{"compound": "gaseous WOCl4(py)⁺", "system": "doublet, cation of: tetrachlorooxo(pyridine)tungsten", "method": "ωB97X-D3(BJ)", "narrowest Cl–W–N angle [degrees]": 80, "widest Cl–W–N angle [degrees]": 169, "narrowest Cl–W–O angle [degrees]": 99, "widest Cl–W–O angle [degrees]": 160, "N-W-O bond angle [degrees]": 88}